{"compound": "Ir4Sb4Se3S", "space_group": "R3", "method": "HSE06 hybrid DFT", "IrSbSe–IrSbS mixing energy (P213 endmembers as reference) [meV atom⁻¹]": 8.694}
{"compound": "Ir4Sb4SeS3", "space_group": "R3", "method": "DFT (PBEsol)", "IrSbSe–IrSbS mixing energy (P213 endmembers as reference) [meV atom⁻¹]": 9.040, "directional harmonic mean hole mass ⟨1/mh*⟩⁻¹ [m_e]": 0.446}